r2SCAN+rVV10 run on Cs6ICl5 in C2/m finished: atomic volume = 43.8 A^3/atom
r2SCAN run on Ho3Ru2Ge3 in Cmcm finished: atomic volume = 19.7 A^3/atom